At the r2SCAN level, Ti3LiNa2As3 (space group P6_3/mcm, No. 193) shows a largest local moment of 1.14 μ_B, a spontaneous magnetization of 0.00 T, a spin polarization ratio at the Fermi energy (absolute value) of 0.00 % and an energy of the lowest non-ferromagnetic order relative to the ferromagnetic state of -6 meV per magnetic atom.